DFT results

When Ag₃Au (Cmmm, No. 65) (-1.5% strain applied along the [001] axis) is calculated with DFT-PBE, the lattice parameter a is 5.870 Å, the lattice constant b is 8.437 Å, the lattice parameter c is 2.864 Å, the density ρ is 12.19 g/cm3, the mean nearest-neighbour (NN) spacing is 2.864 Å and the minimum first-shell coordination distance d_min of Ag is 2.864 Å.

We ran GW (G₀W₀@PBE) on wurtzite BeO (P63mc) and found that its calculated bandgap energy is 10.38 eV. Experiment gives it a band gap of 10.6 eV.